DFT results

formula; symmetry; system; theory; remark; result
TiTe3; P4/mmm; -; PBEsol; -; magnetization M 0.49 μ_B/atom
SrVF6; R-3m; on the lattice of BaVF6; r2SCAN; -; largest local spin magnetic moment μ_spin 0.968 μ_B
In4BiAs2Sb; P-4m2; -; TM; -; volume per atom 31.9 Å^3/atom
TiRh4Zn2Ge; I4mm; -; PBEsol; -; computed energy band gap 0.00 eV
orthorhombic NiGe; Pnma; +2.4% shear strain between [100] and [001]; r2SCAN; -; "density of states within about 0.2 eV of the Fermi energy 0.302 states/eV per atom; strain energy 2.792 meV atom⁻¹; shear stress 2.807 GPa"
Cd2HgZnS4; Cm; -; PBEsol; -; volume per atom 23.5 Å^3/atom
Fe2CoNiB4; Cm; -; PBEsol; doubtful: it relaxed to a cell whose proportions differ from the given one's by over 8%; volume per atom 7.7 Å^3/atom
V2FeCo3; C2; -; PET-OMat-S (machine-learned potential); -; volume per atom 11.5 Å^3/atom